First-principles data

LDA predicts that tetragonal P42/nmc ZrO₂ with Ce substituting 6.25% of the cations (coherent with the (111) plane of the polar phase at -2% biaxial strain, in its own most stable orientation, one SQS supercell (Zr₃₀Ce₂O₆₄)) (remark: not checked against measurements) has an average ion-clamped dielectric constant ε∞ of 5.76. transition-state theory on r²SCAN+rVV10 gives the reaction APTES → Si(OEt)2(C3H8N)* + OEt* (APTES = (3-aminopropyl)triethoxysilane) on pristine W(110) (surface cell area 1.13 nm², p = 10 Pa) (remark: this method missed its lab check on sticking probabilities) a common logarithm of the net per-site reaction rate in s⁻¹ at 150 °C, competition from other reactions ignored of 4.2, a common logarithm of the net per-site reaction rate in s⁻¹ at 250 °C, competition from other reactions ignored of 4.2, a common logarithm of the net per-site reaction rate in s⁻¹ at 350 °C, competition from other reactions ignored of 4.2 and a common logarithm of the net per-site reaction rate in s⁻¹ at 450 °C, competition from other reactions ignored of 4.1.